Computed values

Formula	Functional	Remark	Result
Σ51 (772)[1-10] symmetric tilt grain boundary in bcc W	r2SCAN	not checked against measurements	work of decohesion to relaxed, pristine free surfaces 4.86 J/m^2; energy per unit area to cleave the defect-free crystal along the boundary planes 7.56 J/m^2
(310) twin boundary in monoclinic HfO2	r2SCAN	not checked against measurements; a lower structure may exist	work of decohesion to relaxed, pristine free surfaces 3.00 J/m^2
Re (hcp) bicrystal with a (11-24) symmetric tilt boundary, rotation axis [1-100]	r2SCAN	not checked against measurements	work of decohesion to relaxed, pristine free surfaces 5.64 J/m^2; energy per unit area to cleave the defect-free crystal along the boundary planes 7.24 J/m^2
Σ11(995)/(-3 -3 13)[1-10] asymmetric tilt GB in fcc Rh	r2SCAN	not checked against measurements; a lower structure may exist; may depend on the cell's size	work of decohesion to relaxed, pristine free surfaces 4.11 J/m^2
the (11-27)[1-100] symmetric tilt grain boundary in hcp Hf	r2SCAN	not checked against measurements; may depend on the cell's size	work of decohesion to relaxed, pristine free surfaces 3.32 J/m^2
the Σ11 (441)/(-2-25)[1-10] asymmetric tilt grain boundary in fcc Au	r2SCAN	not checked against measurements; a lower structure may exist; may depend on the cell's size	work of decohesion to relaxed, pristine free surfaces 1.76 J/m^2
Σ19 (331)[1-10] symmetric tilt grain boundary in rock-salt TaC	r2SCAN	not checked against measurements	work of decohesion to relaxed, pristine free surfaces 5.26 J/m^2; energy per unit area to cleave the defect-free crystal along the boundary planes 7.25 J/m^2
Σ19 (331)[1-10] symmetric tilt grain boundary in rock-salt MgO	r2SCAN	not checked against measurements	work of decohesion to relaxed, pristine free surfaces 4.85 J/m^2; energy per unit area to cleave the defect-free crystal along the boundary planes 7.13 J/m^2